Computed values

We ran HSE06 on a Ge_Al-Zn_Al pair in alpha-alumina (R-3c, no. 167) (charge -1, spin 1/2, about C3 symmetry, nucleus: O with 4 Al at 1.83 to 2.00 Å, 4.24 Å from the atom with the most spin, mean of 3 alike) (remark: this charge is never the stable one) and found that its isotropic ¹⁷O hyperfine coupling a is -6.23 MHz, its axial ¹⁷O hyperfine coupling b (A∥ = a + 2b) is -0.78 MHz, its quadrupole coupling eQVzz/h of ¹⁷O is 2.19 MHz, its field-gradient asymmetry η is 0.80, its net spin on the atom (in its Voronoi cell) is 0.005 electrons and its net s spin on the atom (in its PAW sphere) is 0.001 electrons. We ran DD-PBE0 on HSE06 geometries on a N_O-Ti_Zr pair in monoclinic zirconia (charge 0, spin 1/2, on the O site with 3 Zr at a mean 2.09 Å, about C1 symmetry, nucleus: O with 3 Zr at 2.03 to 2.18 Å, 2.82 Å from the atom with the most spin) (remark: this charge is never the stable one) and found that its isotropic ¹⁷O hyperfine coupling a is -8.64 MHz, its axial ¹⁷O hyperfine coupling b (A∥ = a + 2b) is -4.90 MHz and its net spin on the atom (in its Voronoi cell) is 0.029 electrons. We ran DD-PBE0 on HSE06 geometries on a N_O-Ti_Hf pair in HZO (Pc, no. 7) (polar orthorhombic phase, Hf and Zr in alternate (001) planes, charge 0, spin 1/2, on the O site with 2 Hf and 1 Zr at a mean 2.11 Å, about C1 symmetry, nucleus: O with 1 Hf at 2.10 Å, 2 Zr at 2.10 to 2.23 Å and 1 Ti at 2.32 Å, 2.69 Å from the atom with the most spin) (remark: this charge is never the stable one) and found that its isotropic ¹⁷O hyperfine coupling a is -18.6 MHz, its axial ¹⁷O hyperfine coupling b (A∥ = a + 2b) is -6.31 MHz, its quadrupole coupling eQVzz/h of ¹⁷O is -2.04 MHz and its net spin on the atom (in its Voronoi cell) is 0.038 electrons. When a Cd_Si center in alpha-quartz silica (charge +1, spin 3/2, about C1 symmetry, nucleus: O with 1 Si at 1.67 Å, with the most spin) is calculated with r²SCAN on HSE06 geometries (remark: a lower, rearranged state exists; in a test radical the isotropic part was over 25% off the all-electron value), the isotropic ¹⁷O hyperfine coupling a is -43.0 MHz and the axial ¹⁷O hyperfine coupling b (A∥ = a + 2b) is -39.9 MHz. When a La_Hf-Ta_Hf pair in hafnium oxide (Pca2₁, no. 29) (charge -1, spin 1/2, about C1 symmetry, nucleus: O with 2 Hf at 2.06 to 2.16 Å, 1 Ta at 2.17 Å and 1 La at 2.89 Å, 2.17 Å from the atom with the most spin) is calculated with HSE06 (remark: the electron may be partly the host's own), the isotropic ¹⁷O hyperfine coupling a is 1.53 MHz, the axial ¹⁷O hyperfine coupling b (A∥ = a + 2b) is -4.27 MHz, the quadrupole coupling eQVzz/h of ¹⁷O is 1.45 MHz, the field-gradient asymmetry η is 0.72, the net spin on the atom (in its Voronoi cell) is 0.047 electrons and the net p spin on the atom (in its PAW sphere) is 0.008 electrons.